titanium monosilicide (TiSi) (Pnma, no. 62), interstitial boron diffusion, fastest direction: [010], at 1 bar B2H6 and 1 bar H2, dilute limit, compound formation neglected / PBEsol + harmonic transition-state theory on rescaled r²SCAN geometries and vibrations (remark: not checked against measurements; beyond the dilute limit, so only a formal value) / common logarithm of the permeability coefficient in atoms per metre per second at 800 °C: 13.2
the gas-phase ion-pair formation e⁻ + SiMe2(NCO) → SiMe2⁺ + NCO⁻ + e⁻ / PBE0-D3(BJ)//ωB97X-D3(BJ) (remark: not checked against measurements) / minimum energy thermochemically required for the reaction at 0 K: 8.40 eV
polar orthorhombic (Pca21) ZrO2 with Sb on 12.5% of the cation sites and compensating vacancies on 3.12% of the O sites, stress-free, one quasi-random Zr28Sb4O62 cell, uniform polarization reversal through the tetragonal structure / r²SCAN (remark: the same calculation in r2SCAN+rVV10 missed its lab check; probably an upper bound; real films switch at far lower fields) / ideal coercive field from the steepest point of the switching energy profile, forward: 11.8 MV/cm / intrinsic coercive field from max. dE/dP along the path, backward switching: 4.3 MV/cm
clean Cu2O(111), ligand transfer O* + SO2Cl2 → O-SO2Cl* + Cl*, which hands Cl to a top Cu atom (originally bonded to 1 O), periodic surface cell, 1.24 nm² in area / r²SCAN+rVV10 / zero-point vibrational energy correction to the reaction energy, separated reactants to product: 0.02 eV
amorphous In-Ga-Zn oxide (In:Ga:Zn = 10:1:1), O atom (bonded to 4 In at 2.10 to 2.43 Å), defect-free, quenched sample 3 / r²SCAN with semicore states (remark: such values missed their lab check; a learned potential made the glass; the sign means little, as η is near 1) / ¹⁷O quadrupolar coupling constant C_Q: -2.62 MHz
LiF(100), reaction Li* + F* + Al(CH3)3(g) → Li vacancy + Li(CH3)(g) + AlF(CH3)2(g) at a top Li atom (originally bonded to 5 F), 1.18 nm² cell / ωB97M-V//r²SCAN+rVV10 (remark: r2SCAN+rVV10 missed its lab check on which materials etch) / energy of the overall reaction per atom removed: 4.53 eV
clean W(110), reaction Hf(NMe2)4 → C8H23HfN4* + H* (by C-H scission; Hf(NMe2)4 = tetrakis(dimethylamido)hafnium) at a full inhibitor layer of 2,2,6,6-tetramethyl-3,5-heptanedione (enol) (bound by Hthd → C11H19O2* + ½ H2; 1.3 per nm²), less one molecule per cell,, 1.48 nm² surface unit cell, gas-phase pressure of 10 Pa / transition-state theory on rev-vdW-DF2//r²SCAN+rVV10 (remark: not checked against measurements; with estimated vibrations) / log10 of the site-normalised net rate (s⁻¹) at 150 °C, parallel reactions not considered: 4.1 / log10 of the site-normalised net rate (s⁻¹) at 250 °C, parallel reactions not considered: 4.1 / log10 of the site-normalised net rate (s⁻¹) at 350 °C, parallel reactions not considered: 4.0
initially clean NiAl(110) after adsorption of 8.7 Cl atoms per nm², removal of one surface atom as AlCl3(g), periodic surface cell, 0.92 nm² in area / RPBE//r²SCAN+rVV10 (remark: not checked against measurements; an upper bound) / energy cost of removal at the easiest site found, with any ligands abstracted from the surface: 0.86 eV
wurtzite gallium mononitride, lithium atom occupying a gallium lattice site (Li_{Ga}), charge -1, spin 1/2, about C3v symmetry, nucleus: Ga with 4 N at 1.88 to 1.97 Å, 3.87 Å from the atom with the most spin, mean of 6 alike / r²SCAN on HSE06 geometries / nuclear quadrupole coupling constant (NQCC) of gallium-69: -20.5 MHz / atomic spin population (Voronoi partitioning): -0.001 electrons
gas-phase reaction Sc(OiPr)3 → Sc(OH)(OiPr)2 + propene / transition-state theory on r²SCAN-D4//PBE0-D3(BJ) (remark: not checked against measurements) / log10 of the HPL rate constant k∞ in s⁻¹ at 200 °C: -15.3 / log10 of the HPL rate constant k∞ in s⁻¹ at 300 °C: -10.3 / log10 of the HPL rate constant k∞ in s⁻¹ at 400 °C: -6.8
isolated system of one neutral silicon atom and one neutral iron atom, screened-to-unscreened ratio of the internuclear potential, for the lowest state found / scalar-relativistic r²SCAN (remark: not checked against measurements) / ratio of the interatomic potential to the unscreened nuclear Coulomb repulsion at 0.5 Å: 0.0703 / ratio of the interatomic potential to the unscreened nuclear Coulomb repulsion at 0.6 Å: 0.0489 / ratio of the interatomic potential to the unscreened nuclear Coulomb repulsion at 0.7 Å: 0.0348 / ratio of the interatomic potential to the unscreened nuclear Coulomb repulsion at 0.8 Å: 0.0237 / ratio of the interatomic potential to the unscreened nuclear Coulomb repulsion at 0.9 Å: 0.0158 / ratio of the interatomic potential to the unscreened nuclear Coulomb repulsion at 1 Å: 0.0105
Ca-Cu compound Ca2Cu (Pnma, no. 62), r2SCAN-relaxed structure, b < a < c / LAK + Boltzmann transport with a constant mean free path (remark: the same calculation in r2SCAN missed its lab check; without dispersion, so weakly bound layers or chains may lie too far apart) / weak-field ordinary Hall coefficient at 295 K with the magnetic field along the a axis: -1.08 ×10⁻¹⁰ m³/C / initial slope dρ_H/dB of the ordinary Hall resistivity for B ∥ b at 295 K (negative if electron-like): 2.95 ×10⁻¹⁰ m³/C / ordinary Hall coefficient R0 in the low-field limit (T = 295 K, H ∥ c, negative for electrons): 0.181 ×10⁻¹⁰ m³/C / directional mean of the ordinary Hall coefficient for ωcτ ≪ 1 at 295 K (RH < 0 for electrons): 0.684 ×10⁻¹⁰ m³/C
bond scission of adsorbed CH3NHCHCH2 that gives CH3NHCCH2* and H* on nickel (111) / harmonic transition-state theory on optB88-vdW//rev-vdW-DF2 (remark: the same calculation in rev-vdW-DF2 missed its lab check on barriers) / log10 of the rate constant of the forward reaction in s⁻¹ at 200 °C: 7.1 / log10 of the rate constant of the forward reaction in s⁻¹ at 300 °C: 8.1 / log10 of the rate constant of the forward reaction in s⁻¹ at 400 °C: 8.9 / log10(k_rev/s⁻¹) at 300 °C, per site at unit coverages: 7.9 / log10 of the reactive sticking coefficient at 300 °C: 0.0
monoclinic (P21/c) HfO2 with La on 6.25% of the cation sites, compensating vacancies on 1.56% of the O sites and uncompensated vacancies on 3.12% of the O sites, stress-free, one quasi-random Hf30La2O61 cell / r²SCAN+rVV10 (remark: not checked against measurements) / B_VRH: 169 GPa / GH: 95 GPa
Lu/Ta co-doped tetragonal HfO2 (P42/nmc) with 12.5% Lu and 12.5% Ta on the cation sites, zero pressure, one Hf24Lu4Ta4O64 SQS / r²SCAN+rVV10 / effective coordination number of oxygen: 3.2 / average first-shell bond length of O: 2.126 Å
clean Ru(0001), reaction [C2H5O]* + Hf(MeCp)2Me(OMe) → Me* + [C2H5O]Hf(MeCp)2(OMe) (Hf(MeCp)2Me(OMe) = methoxo(methyl)bis(methylcyclopentadienyl)hafnium) at a full inhibitor layer of ethanol (bound by EtOH → C2H5O* + ½ H2; 5.7 per nm²), less one molecule per cell,, 1.57 nm² of surface per supercell / optB88-vdW//r²SCAN+rVV10 (remark: not checked against measurements) / reaction energy with the products still adsorbed, referenced to the separated reactants: -0.71 eV